{"compound": "InGeAsS", "space_group": "P3m1, trigonal", "system": "wavelength: 580, thickness: 500, diameter: 5, bias: 0, gap: HSE06, bands: semilocal, shift: 0.1", "method": "a photodiode's simulation (drift-diffusion from r2SCAN+rVV10 and HSE06, with an input set by hand)", "remark": "with an input set by hand", "photodiode f_3dB [GHz]": 50.92, "QE (λ = 580 nm) [%]": 88, "bandwidth-efficiency product [GHz]": 44.90, "J_sat [A/cm²]": 8979.6}
{"compound": "HfW2O8", "space_group": "Pma2, orthorhombic", "method": "DFT-r2SCAN", "V/N [A^3/atom]": 13.3}
{"compound": "Pb2Se5", "space_group": "C2, monoclinic", "method": "r2SCAN+rVV10", "E_form [eV atom⁻¹]": -0.34}
{"compound": "CdSe2", "space_group": "Pbca", "system": "(011) surface", "method": "DFT-r2SCAN", "surface energy γ [J/m²]": 0.32}
{"compound": "ScNiC2", "space_group": "Amm2, orthorhombic", "method": "DFT-PBEsol", "V/N [A^3/atom]": 10.3}
{"compound": "V2P3", "space_group": "C2/m", "method": "DFT-r2SCAN", "magnetization M [μ_B/atom]": 0.00}
{"compound": "PdGaAs", "space_group": "F-43m", "method": "DFT-r2SCAN", "E_form [eV atom⁻¹]": -0.30}
{"compound": "Mg5ZnSb4", "space_group": "Pm, monoclinic", "method": "DFT-r2SCAN", "V/N [A^3/atom]": 25.4}